Simulation summary

PET-OMAD-S (machine-learned potential) predicts that Ag3Cu3Sn2 in #25 (under +2.25% shear between [010] and [100]) has an energy relative to the unstrained cell of 0.727 meV/atom and a shear stress of 0.749 GPa. SevenNet-0 (machine-learned potential) gives WRe7 in #47 (+1.5% strain applied along the [100] axis) an energy relative to the unstrained cell of 1.013 meV/atom and a uniaxial stress, positive in tension of 1.417 GPa. PBEsol gives Ba2ZrPbO6 in #225 (biaxially strained by +1.5% in the (111) plane, cell otherwise fixed) an energy relative to the unstrained cell of 6.207 meV/atom and a mean in-plane stress, positive in tension of 4.619 GPa. MACE-MPA-0 (machine-learned potential) predicts that Bi2RuFeO6 in R3 (+2.4% uniaxial strain along [0001]) has an energy relative to the unstrained cell of 1.927 meV/atom and a uniaxial stress, positive in tension of 1.976 GPa. PET-OMat-S (machine-learned potential) gives ordered In0.5Ga0.5AlO3 in #8 (biaxially strained by +3% in the (010) plane, cell otherwise fixed) an energy relative to the unstrained cell of 21.42 meV/atom and a mean in-plane stress, positive in tension of 9.595 GPa. MACE-MPA-0 (machine-learned potential) predicts that CoNi3 in Cmmm (-2% biaxial strain in the (001) plane) has an energy relative to the unstrained cell of 12.13 meV/atom and a mean in-plane stress, positive in tension of -9.070 GPa. PBEsol predicts that SrPbTi2O6 in #123 ((001) biaxial strain, ε = +0.75%) has an energy relative to the unstrained cell of 1.531 meV/atom and a mean in-plane stress, positive in tension of 2.653 GPa. MACE-MPA-0 (machine-learned potential) predicts that lautite (CuAsS) in Pnma (+2.25% biaxial strain in the (001) plane) has an energy relative to the unstrained cell of 3.683 meV/atom and a mean in-plane stress, positive in tension of 1.292 GPa.